Simulation summary

The (010) surface of PdSeS [Pca21] (11.4 Å film) was studied in r2SCAN, where its electron affinity (EA) equals 4.44 eV.

A two-dimensional crystal of rhombohedral Sb2S3 [R-3m] (1L) was studied in PBE+D3(BJ), where its electron affinity (EA) equals 5.06 eV.

The (11-20) surface of InAlSbAs [P3m1] (10.9 Å film) was studied in PBE, where its electron affinity (EA) equals 4.13 eV.

Within PBE0@PBE, the (1 0 0) facet of beta-NaFeO2-type LiGaS2 (6.5 Å slab) is found to have an electron affinity (EA) of 2.79 eV.

The (11-20) facet of rhombohedral LiBiO3 (lithium bismuth oxide) [R-3c] (8.1 Å slab) was studied in LDA, where its electron affinity (EA) equals 7.25 eV.

Within LDA, the (001) surface of B-Ta2O5 [C2/c] (8.0 Å film) is found to have an electron affinity (EA) of 5.73 eV. As measured, Ta2O5 (phase not stated) has an electron affinity of 3.3 eV.

Within r2SCAN+D4, the (11-20) facet of rhombohedral Cd2PCl [R3m] (10.8 Å slab) is found to have an electron affinity (EA) of 3.95 eV.

Within HSE06@PBE, the (0 1 0) facet of orthorhombic HfO2 (hafnium oxide) [Pca2_1] (5.1 Å slab) is found to have an electron affinity (EA) of 3.22 eV. Measurements on HfO2 (phase not stated) find an electron affinity of 2.7 eV.